With r2SCAN+rVV10, we obtain for Bi3CuLa5 (P6_3/mcm) a net magnetization of 0.11 T and a spin polarization at the Fermi level of 4 %.

Calculations on CaFePoO6 (P-31c) with r2SCAN+U yield a net magnetization of 0.39 T.